Simulation summary

## CuInZrSe2S in Cmcm
r²SCAN shifted to the HSE06 gap results
computed E_onset − E_g: 0.26 eV
photon energy hν at the 10 per micron onset of direct absorption: 1.39 eV
589 nm absorption coefficient due to k-conserving transitions: 13 per μm
ideal solar cell efficiency for a 0.5 μm thick absorber with direct absorption only: 22.8 %